Simulation summary

At the SOGGA level, Nb4CuNiAl6 (space group P2/m) (remark: doubtful: it includes the strain energy of another functional's geometry) shows a mixing energy relative to Nb2CuAl3 and Nb2NiAl3 in the R-3m structure of 0.842 meV/atom.

According to HSE06, a (001)-oriented film of trinickel phosphide (Ni3P) (thickness: approx. 10 Å) has a WF of 4.24 eV.

According to r²SCAN, Cu substituting for Zn in ZnSiO3 (space group Ibam) (1 in 8) has an average nearest-neighbor distance at the 4-coordinate dopant site of 1.940 Å and a relative change in volume per atom of -12.37 %.

At the PET-OMAD-S (machine-learned potential) level, the ZrPtPdIn (110) surface (space group F-43m) (9.3 Å thick film) shows a surface energy per unit area of 1.30 J m-2.

At the PBEsol level, TaNb6Ru7 (space group C2/m) shows a Debye temperature (elastic) of 399.6 K.

According to PBEsol+DMFT, the Fe3Pt2 (001) surface (space group I4/mmm) (9.2 Å thick film) has a max. long-lived d moment (PM state) of 2.920 μ_B and a largest equal-time local magnetic moment of any d shell of 3.008 μ_B.

At the MACE-MPA-0 (machine-learned potential) level, BiSb3 (space group R-3m) shows a volume per atom of 33.7 A^3/atom.

At the HSE06+D3 level, RhTeBr (space group P21/m) shows a calculated E_gap of 1.01 eV.